DFT results

| formula | symmetry | case | functional | remark | result |
|---|---|---|---|---|---|
| m-HfO2 | - | Hf-site vanadium, charge -2, spin 3/2, about C1 symmetry, nucleus: O with 3 Hf at 2.07 to 2.12 Å, 2.67 Å from the atom with the most spin | r2SCAN on HSE06 geometries | - | quadrupole coupling eQVzz/h of ¹⁷O 1.88 MHz; net spin on the atom (in its Voronoi cell) 0.031 electrons |
| bulk ZnTe (F-43m) in which 1.56% of the tellurium sites are occupied by phosphorus (impurity density 2.8×10²⁰ cm⁻³) | - | periodically arranged neutral impurities, cell dimensions from r2SCAN+rVV10 for the undoped crystal, no spin-orbit interaction | LAK on r2SCAN geometries | not checked against measurements | band velocity relative to the undoped band's (corrected for the array's band folding, at the Fermi surface) 0.98; spectral weight kept by the unfolded band (at the Fermi surface) 97 %; share of the band on P (at the Fermi surface) 2.0 %; share of the band on the replaced atom before doping (at the Fermi surface) 1.3 % |
| single F-for-O substitution in an amorphous oxide with cation composition In:Ga:Zn = 1:2:1 | - | O site with initial bond lengths O–Ga = 1.84 and 1.93 Å, O–In = 2.10 Å, O–Zn = 2.30 Å | DD-PBE0 | a learned potential made the glass; not checked against measurements; one site in one model | Fermi level, counted upwards from the conduction band minimum, at which the ion takes two electrons and parts into a neutral O vacancy and a distant ion (charge +1) -0.18 eV |
| α-Al2O3 | R-3c | Ga on Al's site next to Ge on Al's site, charge 0, spin 1/2, about C3 symmetry, nucleus: Ga with 6 O at 1.90 to 2.05 Å, part of the defect, 2.79 Å from the atom with the most spin | DD-PBE0 on HSE06 geometries | this charge is never the stable one; the isotropic part lacks core polarization | isotropic ⁶⁹Ga hyperfine coupling a -8.77 MHz; axial ⁶⁹Ga hyperfine coupling b (A∥ = a + 2b) 0.53 MHz |
| InAl3As4 | P-43m | Ru on Al's site, an ordered alloy | r2SCAN with HSE06 band edges | less sure for a partly filled d or f shell | transition level above valence band (+1/0) 0.83 eV; transition level below conduction band (+1/0) 1.32 eV; transition level above valence band (0/-1) 1.51 eV; transition level below conduction band (0/-1) 0.64 eV |
| the reaction Co(cyclo[CCHCHCHCH])(Cp)* → Co(Cp)* + cyclo[CCHCHCHCH]* on Al/Co-terminated CoAl(110) | - | - | harmonic transition-state theory on RPBE//rev-vdW-DF2 | may include the slab's own magnetism; an adsorbate's ring lies on the surface, and has nearly left its metal; the program warned about an electronic state | log10 of the forward rate constant in s⁻¹ (200 °C) 3.2; log10 of the forward rate constant in s⁻¹ (300 °C) 5.0; log10 of the forward rate constant in s⁻¹ (400 °C) 6.2 |
| single Os adatom on the Pt(100) surface | - | - | RPBE | the same calculation in r2SCAN+rVV10 missed its lab check on metal adatoms; the adatom is metastable, as it's lower once it enters or rearranges the surface | adsorption energy from the free atom (negative if bound) -5.775 eV |
| a-InGaO (In:Ga = 2:1) | - | In atom (bonded to 5 O and 1 H; to 5 O without the defect; 2.28 Å from the defect) at interstitial H (charge -1; as H on metal; nearest metals In at 1.9 Å, In at 2.0 Å, In at 2.3 Å, Ga at 3.2 Å and In at 3.3 Å) | r2SCAN meta-GGA | such values missed their lab check, which had only other elements; a learned potential made the glass; usually not the lowest form at this charge | quadrupole coupling C_Q of ¹¹⁵In 341 MHz; field-gradient asymmetry η 0.81 |
| bare Mo(110) surface | - | ordered monolayer of the alcohol C4H10O (R-OH → RO* + ½ H2, R = butyl) | rev-vdW-DF2 | not checked against measurements; a small difference, which magnifies errors | reaction energy per added molecule (on going from 3.58 to 4.09 per nm², negative if favourable) -1.5 eV; reaction energy per added molecule (on going from 4.09 to 4.77 per nm², negative if favourable) -1.4 eV |
| Ru | P63/mmc | randomly placed Re atoms on Ru sites, 25.0 per 100 lattice sites | DFT (PBEsol) | - | typical distance from Re to the nearest Re 2.67 Å; typical distance from Re to the nearest Ru 2.63 Å; typical distance from Ru to the nearest Ru 2.63 Å |
| single Mg adatom at a close-packed step of Ta(110) | - | - | transition-state theory on RPBE with PBEsol's prefactor | the same calculation in r2SCAN+rVV10 missed its lab check on barriers | rate per path of descending the step by a hop (25 °C) 30000 s⁻¹; rate per path of descending the step by a hop (100 °C) 1.2e+06 s⁻¹; rate per path of descending the step by a hop (250 °C) 7.9e+07 s⁻¹; rate per path of descending the step by a hop (400 °C) 8.1e+08 s⁻¹ |
| 4H-SiC | - | Si-site vanadium adjacent to Si-site As, hk configuration on Si sites, total magnetic moment 0 μ_B for q = +2 and 1 μ_B for q = +1 | HISS | the pair isn't bound at some charges | mass-weighted displacement ΔQ between the charge states (+2/+1) 0.66 amu^½ Å; largest displacement of an atom between the charge states (+2/+1) 0.07 Å |
| ζ-Nb2O5 | - | Nb-site B, Δμi = 0 for all elements, relative to the elemental phases | HSE06 hybrid DFT | a hybrid suits this metal reservoir poorly; not checked against measurements | formation energy with Fermi level in mid gap 5.30 eV; most stable charge with Fermi level in mid gap -2 e; formation energy with Fermi level at valence band top (charge +3) 1.33 eV; formation energy with Fermi level at valence band top (charge +2) 2.14 eV; formation energy with Fermi level at valence band top (charge -2) 9.38 eV |
| the reactant complex of the gas-phase oxidative addition Cu(hfac) + H2O → CuH(hfac)(OH) | - | singlet; hfac: hexafluoroacetylacetonate | ωB97M-V//ωB97X-D3(BJ) | not checked against measurements | enthalpy at 298 K relative to the separated reactants -78.0 kJ/mol |
| gas-phase protolysis MgCp2 + HCl → MgCpCl + CpH | - | - | transition-state theory with Eckart tunneling on PBE0-D3(BJ)//ωB97X-D3(BJ) | the same calculation in ωB97M-V missed its lab check on rates; a lower saddle may exist | log10 of the rate constant in cm³ molecule⁻¹ s⁻¹ (100 °C, high-pressure limit) -14.5; log10 of the rate constant in cm³ molecule⁻¹ s⁻¹ (200 °C, high-pressure limit) -14.0; log10 of the rate constant in cm³ molecule⁻¹ s⁻¹ (300 °C, high-pressure limit) -13.7; log10 of the rate constant in cm³ molecule⁻¹ s⁻¹ (400 °C, high-pressure limit) -13.4 |
| GaP | F-43m | recoiling P atom, bonded to 4 Ga, 144-atom cell at 0 K, kicked along [1 0.08 0.09], 55° from pointing at a bonded neighbour, on a line that passes 1.4 Å from the Ga atom 4.3 Å ahead, one trajectory after a recoil of 15.7 eV | r2SCAN meta-GGA | not checked against measurements | energy stored in the relaxed damage 7.65 eV |
| amorphous indium gallium zinc oxide with an atomic ratio of In:Ga:Zn = 1:3:6 | - | O atom (neighbours Zn at 2.03 Å (which has 4 O), Zn at 2.03 Å (4 O), In at 2.14 Å (5 O), In at 2.19 Å (4 O); 3.0 Å from the defect) at an O vacancy holding one H (charge 0; as H on metal; the missing O was bonded to 3 In and 1 Zn; nearest metals Zn at 2.3 Å, In at 2.3 Å, In at 2.3 Å, In at 2.6 Å and In at 3.0 Å) | LAK on r2SCAN geometries | not checked against measurements; a learned potential made the glass; it may ionize in a larger cell; this form is never the stable one in HSE06 | isotropic ¹⁷O hyperfine coupling -181 MHz; principal ¹⁷O hyperfine value (smallest in size) -172 MHz; principal ¹⁷O hyperfine value (middle in size) -172 MHz; principal ¹⁷O hyperfine value (largest in size) -199 MHz |
| monoclinic ZrO2 | - | Zr-site Ge adjacent to Zr-site Al, charge 0, spin 1/2, about C1 symmetry, nucleus: Zr with 7 O at 2.03 to 2.29 Å, 2.21 Å from the atom with the most spin | PBEsol on HSE06 geometries | a lower, rearranged state exists; the isotropic part lacks core polarization | axial ⁹¹Zr hyperfine coupling b (A∥ = a + 2b) -0.97 MHz |
| H-covered Si(110) | - | band of the Si-H stretch of SiH bonded to Ge and two Si (one mode per cell) at the reacting site after the step H* + H* → H2(g) (at two bonded surface atoms (Si-H and Ge-H)), 1.3 nm² cell | r2SCAN+rVV10 | not checked against measurements; the product may have lower forms | infrared intensity (per cell, field normal to the surface) 10 km/mol |
| amorphous In2O3 | - | O atom (bonded to 3 In; 3.12 Å from the defect) at interstitial H (charge +1; as a hydroxyl; nearest metals In at 2.5 Å, In at 2.6 Å, In at 2.6 Å, In at 3.0 Å and In at 3.4 Å) | HSE06 on r2SCAN geometries | such values missed their lab check; a learned potential made the glass | quadrupole coupling C_Q of ¹⁷O -5.58 MHz |
| (OH + H)/Ge(100)-(2×1) (one pair per dimer, all OH on one side of the row) | - | C atom (in C2H6In; bonded to 3 H and In; one of 2 alike) of the adsorbed product of the step O-H* + InMe3 → O-InMe2* + CH4, surface coverage 0.78 nm⁻² | HSE06 ΔSCF on r2SCAN+rVV10 geometries | not checked against measurements; the product may have lower forms | core-level C 1s binding-energy shift (relative to C bonded to 3 H and In in gaseous InMe3) -0.95 eV |
| gas-phase ion-pair formation e⁻ + GaCl2(iPr-amd) → GaCl(iPr-amd)⁺ + Cl⁻ + e⁻ | - | iPr-amd: N,N'-diisopropylacetamidinato | ωB97M-V//ωB97X-D3(BJ) | not checked against measurements | thermochemical threshold energy at 0 K 6.83 eV |
| O vacancy near the interface of SiO2 on Si3N4 (model 2) | - | site in the amorphous SiO2 film, 3.2 Å off interface 1, CN = 2 (Si) | HISS | one site in one model; one charge is only metastable; the same calculation in HSE06 missed its lab check | transition level above valence band of amorphous Si3N4 (+1/0) -0.17 eV |
| amorphous indium gallium zinc oxide with an atomic ratio of In:Ga:Zn = 1:3:2 | - | O atom (bonded to 1 In, 2 Ga and 1 Zn at 1.83 to 2.52 Å), defect-free quenched configuration #8 | r2SCAN with semicore states | such values missed their lab check; a learned potential made the glass | quadrupole coupling C_Q of ¹⁷O -2.23 MHz |